1. ordered PbGe0.25Sn0.75 (space group Amm2), (010) plane strained biaxially by -2.4%, remaining dimensions unchanged: TASK density of states N(E) averaged over approximately E_F ± 0.2 eV 0.115 states/eV per atom
2. HfV3C2N2 (space group P3m1), lattice fixed to that of HfTa3C2N2: r²SCAN density of states N(E) averaged over approximately E_F ± 0.2 eV 0.492 states/eV per atom, spin polarization P close to the Fermi level 36.80 %, highest spin moment of any atom 1.203 Bohr magnetons
3. TaNiSi (space group F-43m): r²SCAN+rVV10 density of states N(E) averaged over approximately E_F ± 0.2 eV 0.688 states/eV per atom, ⟨v_F⟩ 4.036 10⁵ m/s, polarization-averaged intraband plasma energy 4.746 eV, ⟨ρλ⟩ (orientational average) 9.463 10⁻¹⁶ Ω m²
4. TaIrCoNi (space group I-4m2): GGA-PBEsol density of states N(E) averaged over approximately E_F ± 0.2 eV 1.137 states/eV per atom, ⟨v_F⟩ 2.622 10⁵ m/s, spin polarization P close to the Fermi level -36.02 %, polycrystalline shear modulus in the Voigt-Reuss-Hill approximation 109.1 GPa, VRH Young's modulus 289.0 GPa, second-order elastic constant C11 364.0 GPa
5. TiRhAg2 (space group I4/mmm), at 4.5 GPa: HISS density of states N(E) averaged over approximately E_F ± 0.2 eV 0.323 states/eV per atom, ⟨v_F⟩ 5.030 10⁵ m/s
6. LaYRhPd (space group Amm2): AM05 density of states N(E) averaged over approximately E_F ± 0.2 eV 0.630 states/eV per atom, ⟨v_F⟩ 4.237 10⁵ m/s
7. ordered Ba2Zn0.5Cd0.5 (space group Cmmm), -3% (001) biaxial strain: GGA-PBEsol density of states N(E) averaged over approximately E_F ± 0.2 eV 1.058 states/eV per atom, strain energy 8.242 meV/atom, mean biaxial stress (tension positive) -1.102 GPa
8. NbW4Mo (space group C2/m), under uniaxial strain of -1.5% in the [010] direction: HSE density of states N(E) averaged over approximately E_F ± 0.2 eV 0.305 states/eV per atom, strain energy 4.288 meV/atom, uniaxial stress (tension positive) -5.461 GPa
9. CsKTl2Pb2 (space group P4mm): WC (remark: doubtful) density of states N(E) averaged over approximately E_F ± 0.2 eV 0.339 states/eV per atom
10. TaRuCo (space group P63/mmc): GGA-PBEsol density of states N(E) averaged over approximately E_F ± 0.2 eV 0.657 states/eV per atom
11. TaHfInC (space group P-3m1): SCAN density of states N(E) averaged over approximately E_F ± 0.2 eV 0.254 states/eV per atom
12. YAu (space group Cmcm): HSE12 density of states N(E) averaged over approximately E_F ± 0.2 eV 0.590 states/eV per atom, ⟨v_F⟩ 4.355 10⁵ m/s
13. YOs2Al2B (space group P4/mmm): GGA-PBEsol density of states N(E) averaged over approximately E_F ± 0.2 eV 0.381 states/eV per atom, polycrystalline shear modulus in the Voigt-Reuss-Hill approximation 103.1 GPa, VRH Young's modulus 257.8 GPa, second-order elastic constant C11 422.8 GPa, second-order elastic constant C12 94.85 GPa, second-order elastic constant C13 65.87 GPa
14. Sr2Al3 (space group Fdd2), lattice fixed to that of Ca2Al3: r²SCAN density of states N(E) averaged over approximately E_F ± 0.2 eV 0.544 states/eV per atom
15. Ti2GaC (space group R3m): BLYP density of states N(E) averaged over approximately E_F ± 0.2 eV 0.373 states/eV per atom, ⟨v_F⟩ 3.925 10⁵ m/s
16. dicobalt carbide (Co2C) (space group Pnnm), under uniaxial strain of +1.2% in the [100] direction: LDA density of states N(E) averaged over approximately E_F ± 0.2 eV 0.981 states/eV per atom
17. NbTi2AlB (space group P4/mmm): r²SCAN density of states N(E) averaged over approximately E_F ± 0.2 eV 0.560 states/eV per atom
18. Zr2Pt3Al (space group R-3m): r²SCAN+D3(BJ) density of states N(E) averaged over approximately E_F ± 0.2 eV 0.995 states/eV per atom
19. Ag4SnSb (space group P4/mmm): rMS-RPBEl (remark: doubtful) density of states N(E) averaged over approximately E_F ± 0.2 eV 0.314 states/eV per atom
20. Mo4Al3 (space group P6/mmm), lattice fixed to that of Nb4Al3: HSEsol (remark: doubtful: the average over energy may be far from the value at the Fermi level itself, and can even change the other way) density of states N(E) averaged over approximately E_F ± 0.2 eV 0.522 states/eV per atom
21. discandium carbide (Sc2C) (space group P-3m1), +1% (0001) biaxial strain: LDA density of states N(E) averaged over approximately E_F ± 0.2 eV 0.979 states/eV per atom, ⟨v_F⟩ 2.054 10⁵ m/s, strain energy 3.170 meV/atom, mean biaxial stress (tension positive) 2.436 GPa
22. CaHfSb (space group P4/nmm): LAK density of states N(E) averaged over approximately E_F ± 0.2 eV 0.310 states/eV per atom
23. TiAgCu (space group I4mm), lattice fixed to that of ZrAgCu: HSE density of states N(E) averaged over approximately E_F ± 0.2 eV 0.388 states/eV per atom, spin polarization P close to the Fermi level 21.59 %, highest spin moment of any atom 0.774 Bohr magnetons
24. Pb4HgTeSe4 (space group I4/m): HSE density of states N(E) averaged over approximately E_F ± 0.2 eV 0.073 states/eV per atom
25. HfTi2O (space group Cmmm): GGA-PBEsol density of states N(E) averaged over approximately E_F ± 0.2 eV 0.513 states/eV per atom, ⟨v_F⟩ 3.305 10⁵ m/s, polycrystalline shear modulus in the Voigt-Reuss-Hill approximation 100.2 GPa, VRH Young's modulus 249.2 GPa, polarization-averaged intraband plasma energy 3.625 eV, ⟨ρλ⟩ (orientational average) 15.71 10⁻¹⁶ Ω m²
26. TiNb2Cr (space group P4/mmm): HSE density of states N(E) averaged over approximately E_F ± 0.2 eV 0.883 states/eV per atom, ⟨v_F⟩ 4.486 10⁵ m/s
27. TaPt8 (space group I4/mmm): optB88-vdW density of states N(E) averaged over approximately E_F ± 0.2 eV 0.906 states/eV per atom
28. ordered In0.75Al0.25P0.25Sb0.75 (space group P3m1): HSE density of states N(E) averaged over approximately E_F ± 0.2 eV 0.028 states/eV per atom
29. NiAl7 (space group Fm-3m): HSE (remark: doubtful: the k-mesh, or the interpolation on it, may be too coarse) density of states N(E) averaged over approximately E_F ± 0.2 eV 0.292 states/eV per atom
30. AgPdGa (space group P-6m2): GGA-PBEsol density of states N(E) averaged over approximately E_F ± 0.2 eV 0.339 states/eV per atom, ⟨v_F⟩ 8.921 10⁵ m/s, polycrystalline shear modulus in the Voigt-Reuss-Hill approximation 42.33 GPa, VRH Young's modulus 115.1 GPa, second-order elastic constant C11 223.8 GPa, second-order elastic constant C12 144.8 GPa
31. RuGe (space group R-3m), on the lattice of PtGe: optB88-vdW density of states N(E) averaged over approximately E_F ± 0.2 eV 1.337 states/eV per atom, ⟨v_F⟩ 2.718 10⁵ m/s
32. TiNi2Cu (space group I-4m2): HSE density of states N(E) averaged over approximately E_F ± 0.2 eV 0.265 states/eV per atom, ⟨v_F⟩ 5.882 10⁵ m/s